crystal; symmetry; system; method; remark; result
disilicon dinitride oxide (Si2N2O); Cmc21; Na_Si center, 1 out of 12; DD-r2SCANH; -; "theoretical largest energy gap near the Fermi level 3.331 eV; theoretical energy gap between occupied and unoccupied states 2.853 eV; net spin magnetic moment per cell 3 μ_B; maximum spin magnetic moment on a single atom 0.633 μ_B"
CuO4Ru; Pnc2; Fe_Ru center, 1 out of 4; r2SCAN+rVV10; -; maximum spin magnetic moment on a single atom 2.424 μ_B
Hf3N6TaTi2(0 1 0) slab; C2/m; 4.7-Å-thick slab; PBEsol+DMFT; -; "max. long-lived d moment (PM state) 0.186 μ_B; maximum instantaneous local moment of a d shell 1.475 μ_B; QP mass enhancement 1.121"
BST50 (BaSrTi2O6); P4mm; -; GGA-PBEsol; doubtful; harmonic average of the effective mass of holes over crystal directions 1.165 mₑ
enargite-type Cu3S4Sb; -; Bi_Cu center (site 1 of 2), 1 out of 12; r²SCAN; -; density of states within about 0.4 eV of the Fermi energy 0.236 states/eV per atom
AgCu2Pd3(10-10) slab; P-3m1; 9.4-Å-thick slab; TM; doubtful; WF 4.82 eV
AgAu2PdSn16; P2; -; DFT-LDA; doubtful: it includes the strain energy of another functional's geometry; enthalpy of formation -0.11 eV per atom
Ag3F4LiSr4Te4; I-42m; -; vdW-DF-cx; doubtful: it includes the strain energy of another functional's geometry; mixing energy relative to SrLiTeF and SrAgTeF in the P4/nmm structure -2.774 meV per atom
Mo3S4; R-3; Se_S center (3-fold site), 1 out of 16; r²SCAN; -; substitutional energy 0.29 eV
AuCdIn; F-43m; -; GGA-PBEsol; -; density of states within about 0.4 eV of the Fermi energy 0.338 states/eV per atom
strontium orthosilicate (Sr2SiO4); Fddd; -; GGA-PBEsol; -; conduction-band effective mass 0.42 mₑ
LiSbF6; R-3; -; PBEsol+D3(BJ); doubtful: it includes the strain energy of another functional's geometry; enthalpy of formation -2.56 eV per atom
CdTe6Zn5; Cm; Li_Zn center (site 4 of 5), doped with 10% lithium; r²SCAN; -; "a 22.71 Å; b-axis length 4.327 Å; c 7.235 Å; ⟨d⟩ from the doped site to its 4 NNs 2.673 Å; relative change in volume per atom -0.142 %"
Co7FeNi2; P3m1; -; MACE-MPA-0 (machine-learned potential); -; bulk elastic modulus 189 GPa
Br2Cl4Tl2W(0 0 1) slab; C2/m; 11.4-Å-thick slab; HSE; doubtful; theoretical E_g 0.28 eV
CsKNaP(10-10) slab; P-3m1; 9.0-Å-thick slab; DFT-LDA; -; VBM depth below vacuum 1.23 eV
CuLuO2; R-3m; Hf_Lu center, 1 out of 7; WC; doubtful: it includes the strain energy of another functional's geometry; substitutional energy 1.53 eV
A15 Nb3Si; Pm-3n; Ta substituting for Nb, 1 in 24; SG4; -; substitutional energy 0.15 eV
ordered WSe1.5Te0.5; P-6m2; W_Te (q = 0) center, 48-atom simulation cell, with respect to the elemental phases; HSE; doubtful: it includes the strain energy of another functional's geometry; formation enthalpy 4.94 eV
FeMnNi3Pt(1 1 0) slab; P4mm; 5.6-Å-thick slab; GGA-PBEsol; -; specific surface energy 2.34 J/m^2
CaCoNi2Ga4; R-3m; (11-20) surface, 10.0 Å film; r2SCAN+rVV10; -; WF 4.32 eV
CdS5SeZn5; R3; Se_Zn (q = 0) center (site 2 of 3), 24-atom simulation cell, with respect to the elemental phases; HSE; doubtful: it includes the strain energy of another functional's geometry; formation enthalpy 4.05 eV
CuAl2O4; Fd-3m; Ir substituting for Al, 25% Ir; r2SCAN+D3(BJ); doubtful: the cells may differ in a second way, such as a distortion that only some of them made, so their differences needn't come from the stated change; density of states within about 0.4 eV of the Fermi energy 0.342 states/eV per atom
Al2AuMg8(0 0 1) slab; Immm; 21.4-Å-thick slab; r²SCAN; -; WF 4.01 eV
Co2Ga3Ni(10-10) slab; P-3m1; 7.0-Å-thick slab; GGA-PBEsol; -; specific surface energy 1.76 J/m^2
MgAu3Cu; C2/c; Pb substituting for Mg, 1 in 6; HSE; -; substitutional energy 1.70 eV
Al3GaN8Sc4; Cm; P_N center (site 6 of 8), 1 out of 24; DD-r2SCANH; -; "theoretical largest energy gap near the Fermi level 4.265 eV; theoretical energy gap between occupied and unoccupied states 4.265 eV"
Cr3Se8; R-3; Se_Cr (q = 0) center, 33-atom supercell; r²SCAN; -; "density of states within about 0.4 eV of the Fermi energy 0.207 states/eV per atom; spin polarisation in the vicinity of the Fermi level -23.56 %; net spin magnetic moment per cell 20.11 μ_B; maximum spin magnetic moment on a single atom 3.039 μ_B"
Fe3Sb2Ti2; R3m; -; HSE; -; theoretical E_g 1.72 eV
NiCu4Al2; Cm; (010) surface, 5.4 Å film; HSE; -; theoretical E_g 0.00 eV
CsK5H4F2; C2/m; -; GGA-PBEsol; -; "G_H 12.09 GPa; Young's modulus E in the Hill approximation 29.74 GPa; highest zone-center phonon frequency of the computed cell 775.1 cm^-1; mixing energy relative to K3H2F and Cs3H2F in the Immm structure 14.30 meV per atom; ν (Hill average) 0.230; v_L (polycrystal) 3.841 km s⁻¹"
cubic AlPt3; -; Si_Pt center, doped with 16.7% silicon; GGA-PBEsol; -; density of states within about 0.4 eV of the Fermi energy 0.406 states/eV per atom